Simulation summary

crystal  space group  case  functional  remark  result
monoclinic zirconium oxide  P2_1/c  N–Ta defect pair (NO–TaZr), charge +1, spin 1/2, on the O site with 3 Zr at a mean 2.09 Å, about C1 symmetry, nucleus: Zr with 6 O at 2.03 to 2.26 Å and 1 N at 2.25 Å, 2.25 Å from the atom with the most spin  r2SCAN on HSE06 geometries  not checked against measurements; this charge is never the stable one  quadrupolar coupling constant of ⁹¹Zr -25.7 MHz
borosilicate glass with a 4:15 molar ratio of boron to silicon (model composition Si30B8O72)  -  one triplet O2 molecule, solute at rest in its lowest-energy site in one amorphous cell, centred 3.22 Å from the nearest atom of the solute-free host, minimum solute–host separation r(O–B) = 3.16 Å  r2SCAN+rVV10  the glass is a bond-switching model; the search can miss sites where the gas takes an electron or reacts  net charge of the molecule from Bader analysis 0.00 e; proportion of the isolated molecule's spin that remains localised on it 1; molecular bond length 1.225 Å; greatest distance moved by any atom of the glass 0.02 Å; strain energy of the glass network 0.00 eV
Ge(111) with a monolayer of F (one on each outermost Ge atom)  -  etch step H(g) → H (on the site's neighbour Ge), with the surface's Ge-Ge parted (the first reaction of H• near the Ge-Ge back bond of (*Ge)2GeF2; once the site has reacted with 1 F2), in-plane cell area of 1.25 nm²  HSE06-D3(BJ)//r2SCAN+rVV10 with a ωB97M-V cluster correction  not checked against measurements; an adsorbed atom starts beneath the surface  reaction energy from separated reactants to product -1.17 eV
the reaction SiHCl3* → SiCl3* + H* on Si-terminated NiSi2(111) precovered with 15.6 Si per nm²  -  1.15 nm² cell  r2SCAN+rVV10//rev-vdW-DF2  the same calculation in rev-vdW-DF2 missed its lab check on clean surfaces' barriers  energy barrier for the surface reaction from the adsorbed initial state 0.78 eV; transition-state energy referenced to the vapor-phase reactant 0.42 eV; ETS(covered) − ETS(clean), both relative to the gas phase 0.22 eV
amorphous indium-zinc oxide (1:5 In:Zn)  -  Zn atom (with a share of the trapped electrons; neighbours O at 1.93, 1.99 and 2.00 Å; nearest metal Zn at 2.43 Å; 2.31 Å from the defect) at interstitial H (charge -1; as a hydroxyl; nearest metals Zn at 2.0 Å, Zn at 2.3 Å, Zn at 2.5 Å, Zn at 2.5 Å and Zn at 2.8 Å)  r2SCAN ΔSCF  not checked against measurements; a learned potential made the glass; it may ionize in a larger cell; metals trap two of the electrons, and in HSE06 such forms are almost never as stable as charge +1; without the cell's charged background, about 0.2 eV higher per unit of positive charge  Zn 2p chemical shift in binding energy, referenced to the average of all Zn sites in the defect-free film -0.22 eV
amorphous 1:2:1 indium-gallium-zinc oxide  -  O atom (bonded to 1 Ga and 3 Zn at 1.87 to 2.06 Å), defect-free, melt-quenched sample 7  LAK on r2SCAN geometries  such values missed their lab check; a learned potential made the glass  nuclear quadrupole coupling constant C_Q of ¹⁷O -2.67 MHz
La-doped tetragonal (P42/nmc) ZrO2 with La on 6.25% of cation sites and compensating vacancies on 1.56% of O sites  -  in-plane lattice fixed to the polar phase's (111) plane at -1% biaxial strain, most stable orientation of this phase, one Zr30La2O63 special quasirandom structure  DFT-r2SCAN  the same calculation in r2SCAN+rVV10 missed its lab check; the tetragonal cell has distorted in this method  film energy relative to the polar orthorhombic phase (Pca2_1) film -3.9 meV per formula unit
Al(N,N'-diisopropylacetamidinate)Cl2 adsorbed on Al-terminated Ni2Al3(10-11)  -  iPr-amd: N,N'-diisopropylacetamidinate  detailed balance with unit sticking on optB88-vdW//rev-vdW-DF2  the same calculation in rev-vdW-DF2 missed its lab check on binding energies; some starts fell apart, so it may be short-lived  base-10 logarithm of the desorption rate constant in s⁻¹ at 200 °C 1.0; base-10 logarithm of the desorption rate constant in s⁻¹ at 300 °C 4.5; base-10 logarithm of the desorption rate constant in s⁻¹ at 400 °C 6.9
reactant complex (RC) for the abstraction RhH(PF3)4(g) + NH2(g) → Rh(PF3)4(g) + NH3(g)  -  spin multiplicity 2  ωB97X-D3(BJ)  -  rhodium–hydrogen distance for the bond that the reaction cleaves 1.58 Å; bond order (Mayer) of the Rh–H bond broken on going from reactants to products 0.79; separation of the nitrogen and hydrogen atoms between which the reaction forms a bond 3.07 Å; N-H Mayer bond order (bond formed by the reaction) 0.00
H2 dissociation (H2* → 2 H*) on Mo(110) with 3.6 preadsorbed PF3 per nm²  -  A = 1.12 nm²  RPBE//rev-vdW-DF2  it may split as it lands  energy barrier for the surface reaction from the adsorbed initial state 0.45 eV
tetragonal copper dialuminide  I4/mcm  Al-site vanadium  optB86b-vdW on r2SCAN geometries  not checked against measurements  dissolution energy of V with elemental bulk V and Al as reference states 0.77 eV
reactant complex of the gas-phase ligand exchange Ti(CH3)2Cp2 + AlCl3 → Ti(CH3)Cp2Cl + Al(CH3)Cl2  -  spin-zero state  r2SCAN-D4//ωB97X-D3(BJ)  not checked against measurements  relative enthalpy ΔH at 298 K (isolated reactants taken as zero) -95.5 kJ/mol
m-hafnium dioxide  -  W–H defect pair (W_Hf–H_i), total magnetization (μB): 1 for q = +2, 2 for q = +1, metastable minimum for q = +1  HISS  the pair isn't bound at some charges; the host also self-traps holes; such values missed their lab check  vertical transition energy for radiative hole capture, initial charge state +1 2.65 eV; vertical optical transition energy for hole ionization at q = +2 4.78 eV
(100) surface of AgCl  -  reaction Ag* + Cl* + DME(g) → Ag vacancy + AgCl(DME)(g) (DME = 1,2-dimethoxyethane) at a top Ag atom (originally bonded to 4 Cl), cell area 1.81 nm²  HSE06-D3(BJ)//r2SCAN+rVV10  not checked against measurements; the whole slab distorted, so it may not be the real surface  overall reaction energy per atom removed 1.88 eV
sphalerite zinc telluride  -  Zn-site Pb (PbZn)  DD-RSH-CAM  spin-orbit coupling matters here, and is left out  (+1/+2) level relative to the valence band maximum 0.39 eV; (+1/+2) level's depth below the conduction band minimum 2.41 eV; (0/+1) level relative to the valence band maximum 0.85 eV; (0/+1) level's depth below the conduction band minimum 1.95 eV
Si(100)(2×1) with two H atoms per dimer (one on each Si)  -  etch step (*Si)2(*SiH)SiH + HCl(g) → (*Si)2SiHCl + *SiH2 (HCl breaking the Si-Si dimer bond; doped with P; P in place of a subsurface Si, two bonds from the site), in-plane cell area of 1.18 nm²  rev-vdW-DF2//r2SCAN+rVV10  not checked against measurements; a state is metallic, and so sensitive to the k-mesh  E_ads of the reactant (negative if bound) -0.20 eV
amorphous Ga-Zn oxide (Ga:Zn = 2:1)  -  Zn atom (bonded to 4 O; 3.02 Å from the defect) at an O vacancy holding two H (charge 0; as two H on metals; the missing O was bonded to 2 Ga and 2 Zn; nearest metals Zn at 1.7 Å, Ga at 2.0 Å, Ga at 2.2 Å, Zn at 2.4 Å and Zn at 3.5 Å)  HSE06 on r2SCAN geometries  such values missed their lab check; a learned potential made the glass  zinc-67 quadrupolar coupling C_Q 32.1 MHz
hydroxylated hexagonal La2O3(0001), with 10.0 OH per nm²  -  Zr atom (in Cl3Zr; bonded to 3 Cl, and to 3 O of the surface) of the adsorbed product of the step O-H* + ZrCl4 → O-ZrCl3* + HCl, coverage 0.83 per nm²  HSE06 ΔSCF on r2SCAN+rVV10 geometries  not checked against measurements; one of several forms of this termination; the surface is metastable, as it has a lower form; the product may have lower forms; a little less sure, as it converged slowly; less sure for a transition metal in a compound  EB(Zr 3d5/2) − EB(Zr 3d5/2 of Zr bonded to 4 Cl in gas-phase ZrCl4) -3.82 eV
W_i in amorphous Si2N2O  -  for q = 0, averaged over cells with only the lowest-energy site of each counted  DFT-r2SCAN  this method missed its lab check; a learned potential made the glass; the guest binds to a flaw of the glass in some cells  minimum interatomic distance to W 1.97 Å
amorphous indium-zinc oxide (1:3 In:Zn)  -  O atom (neighbours Zn at 1.97 Å (which has 4 O), Zn at 2.01 Å (4 O), In at 2.10 Å (5 O), In at 2.34 Å (6 O)), pristine, quenched model 5, 1 eV broadening, energies calibrated against the measured ZnO peak  r2SCAN with a full core hole  not checked against measurements; a learned potential made the glass  O K-edge σ_abs at peak 1 of 2 1.14 Mb; oxygen K-edge photoabsorption cross section at peak 2 of 2 0.63 Mb
(101) surface of α-cristobalite SiO2 with 4.9 Q³ silanols/nm²  -  band of the bend of OH bonded to Si (mixed with the Si-O stretch of OH bonded to Si; the lower in wavenumber of 2 such; 3 modes per cell) at the reacting site after the step Hf-O-H* + TiCl4 → Hf-O-TiCl3* + HCl (earlier: HfCl4 binds at O-H and loses Cl as HCl, then H2O replaces the grafted group's Cl with OH, releasing HCl (three times)), simulation cell of 1.6 nm²  r2SCAN+rVV10  the product may have lower forms  relative contribution of the named vibration to the band 64 %
the reaction Rh(CH2CHCH2)(CO)2* → Rh(CH2CHCH2)(CO)* + CO* on Al/Rh-terminated RhAl(110) precovered with 4.0 Al(CH3) per nm²  -  1.01 nm² cell  harmonic transition-state theory on RPBE//rev-vdW-DF2  an adsorbed state may be short-lived  200 °C forward rate constant, log10(k/s⁻¹) 12.3; 300 °C forward rate constant, log10(k/s⁻¹) 12.4; 400 °C forward rate constant, log10(k/s⁻¹) 12.5
amorphous indium-gallium oxide (1:5 In:Ga)  -  Ga atom (bonded to 4 O at 1.81 to 1.92 Å), defect-free, melt-quenched sample 3  LAK on r2SCAN geometries  such values missed their lab check; a learned potential made the glass  ⁷¹Ga quadrupolar coupling constant C_Q -18.5 MHz
gaseous MoSCl  -  name: chlorosulfidomolybdenum  G0W0@ωB97X-D3(BJ)//ωB97X-D3(BJ)  not checked against measurements  electron binding energy of occupied level 7, numbered downward from the highest with degenerate levels taken together 11.1 eV; electron binding energy of occupied level 8, numbered downward from the highest with degenerate levels taken together 11.3 eV; electron binding energy of occupied level 9, numbered downward from the highest with degenerate levels taken together 12.1 eV; electron binding energy of occupied level 10, numbered downward from the highest with degenerate levels taken together 12.4 eV; electron binding energy of occupied level 11, numbered downward from the highest with degenerate levels taken together 13.2 eV; electron binding energy of occupied level 12, numbered downward from the highest with degenerate levels taken together 13.5 eV
non-crystalline Ga2O3  -  O atom (neighbours Ga at 1.83 Å (which has 4 O), Ga at 1.93 Å (5 O), Ga at 1.97 Å (4 O); 3.03 Å from the defect) at an O vacancy (charge 0; the missing O was bonded to 3 Ga; nearest metals Ga at 1.4 Å, Ga at 1.7 Å, Ga at 2.3 Å, Ga at 3.3 Å and Ga at 3.4 Å)  LAK on r2SCAN geometries  such values missed their lab check; a learned potential made the glass; includes a lasting rearrangement of the glass  nuclear quadrupole coupling constant C_Q of ¹⁷O 5.25 MHz; electric-field-gradient (EFG) asymmetry η 0.32
cubic boron monoarsenide  -  interstitial H (H_i), total magnetization (μB): 1 for q = 0, 0 for q = -1, metastable minimum for q = 0  HISS + one-dimensional multiphonon theory with HSE06 coupling  from an extrapolated curve; such values missed their lab check badly, and real capture can be far faster  direct multiphonon electron capture cross-section at 300 K, charge state 0 9.8e-20 cm²
cleavage of the Ti-O bond in TiF3-OSi(OH)3 (a model cluster for Ti silicate) by aqueous H3PO4  -  3 additional explicit water molecules, 1 M etchant, pathway in which the metal first binds the incoming group  r2SCAN-D4/SMD//B3LYP-D4  this method missed its lab check; includes the metal's uptake of water; the metal may hold too few waters; forms with a further bridge, which can be much lower, were left out  product-complex free energy at 25 °C, referenced to the free reactants -48.4 kJ/mol
amorphous indium-gallium oxide (3:1 In:Ga)  -  O atom (bonded to 2 In and 2 Ga; 3.75 Å from the defect) at two interstitial H from a split H2 (charge 0; as one H on metal and a hydroxyl; the metals nearest to either H are In at 1.9 Å, In at 2.4 Å, Ga at 2.4 Å, In at 2.5 Å and In at 2.9 Å)  HSE06 on r2SCAN geometries  such values missed their lab check; a learned potential made the glass  nuclear quadrupole coupling constant C_Q of ¹⁷O -2.32 MHz
(110) face of bare tantalum  -  ordered monolayer of the alcohol C18H38O (R-OH → RO* + ½ H2, R = octadecyl), molecular coverage 3.72 nm⁻², 2 per periodic cell  BEEF-vdW on rev-vdW-DF2 geometries  this kind of calculation missed its lab check; such changes were mostly too negative  overlayer-induced change in work function ΔW -2.07 eV
amorphous 3:2:1 indium-gallium-zinc oxide  -  O atom (bonded to 2 In and 2 Zn; 3.75 Å from the defect) at interstitial H (charge -1; as H on metal; nearest metals Ga at 1.6 Å, Zn at 1.8 Å, Ga at 2.9 Å, Ga at 3.2 Å and In at 3.4 Å)  LAK on r2SCAN geometries  such values missed their lab check; a learned potential made the glass; usually not the lowest form at this charge  nuclear quadrupole coupling constant C_Q of ¹⁷O -2.17 MHz
atomic H adsorbed on RhSi(011) (MnP-type, indexed with b < a < c, Si termination) pre-dosed to 8.2 I per nm²  -  A = 1.58 nm²  optB88-vdW//rev-vdW-DF2  the same calculation in rev-vdW-DF2 missed its lab check on clean surfaces  ΔEf (vs. H2(g)) -0.17 eV; weakening of adsorption relative to the clean surface (positive if weaker) 0.15 eV
an O vacancy holding one H in amorphous In-Sn oxide (In:Sn = 9:1)  -  8 sampled sites that can trap electrons, Fermi level at the conduction band minimum  DFT-HSE06  a learned potential made the glass; not checked against measurements  percentage of sites favoring the +1 charge state energetically 100 %